When WRu2Ag in Cmcm is calculated with HSEsol, the V/N is 14.4 Å³ per atom.
We ran DFT-PBEsol on Sr2AlAsO6 in Fm-3m and found that its CBM effective mass is 0.28 m₀.